Within r2SCAN+rVV10, Fm-3m Al(110) on Fm-3m Tl2PtCl6(110) is found to have a closest atomic contact across the interface of 2.20 Å and an interfacial dipole shift of -1.26 eV.